KCuZrTeS2 (Cmcm) / r²SCAN+rVV10 / reflectivity for light of wavelength 450 nm: 39 % / reflectivity for light of wavelength 550 nm: 31 % / reflectivity for light of wavelength 633 nm: 36 % / reflectivity for light of wavelength 650 nm: 36 %
C15 LaRu2 (Fd-3m) / r²SCAN / logarithmic volume derivative of the magnetic moment: 9.36 / bulk modulus B: 139 GPa
Sr2LaZn (P4mm) / r²SCAN (remark: metallic, and in good metals electrons carry most of the heat) / ratio of bulk modulus to shear modulus: 1.49 / longitudinal sound velocity vL: 3.15 km s⁻¹ / transverse wave speed cT: 1.87 km s⁻¹ / average sound speed v_avg: 2.07 km s⁻¹ / Debye temperature: 181 K / lower limit of lattice thermal conductivity: 0.33 W/m-K
Bi2GeTe4 (R-3m, No. 166) / r²SCAN+rVV10 / avg. Bader vol. (Bi): 27.1 Å³ / avg. Bader vol. (Ge): 20.4 Å³ / avg. Bader vol. (Te): 38.2 Å³
RbCr(C2O4)2·2H2O (C2/m, No. 12) / r²SCAN+U shifted to the HSE06 gap / refractive index at 589 nm in a direction 23° from the a axis: 1.44 / real part of the refractive index for E ∥ b at 589 nm: 1.57 / principal refractive index at 589 nm (axis inclined 21° to c): 1.77
C6H15ClN2O (P21, No. 4) / r²SCAN+rVV10 / elastic stiffness constant C11: 36.0 GPa / elastic stiffness constant C12: 18.2 GPa / elastic stiffness constant C13: 5.3 GPa / elastic stiffness constant C22: 23.3 GPa / elastic stiffness constant C23: 5.2 GPa / elastic stiffness constant C33: 18.5 GPa
InSc2CuS4 (Cmcm, No. 63) / r²SCAN / Cu–S nearest-neighbor distance: 2.27 Å / Sc–S nearest-neighbor distance: 2.57 Å / In–S nearest-neighbor distance: 2.96 Å
Sc7BCl12 (R3, No. 146) / r²SCAN / ratio of bulk modulus to shear modulus: 1.34 / longitudinal sound velocity vL: 4.82 km s⁻¹ / transverse wave speed cT: 2.95 km s⁻¹ / average sound speed v_avg: 3.25 km s⁻¹ / Debye temperature: 345 K / lower limit of lattice thermal conductivity: 0.76 W/m-K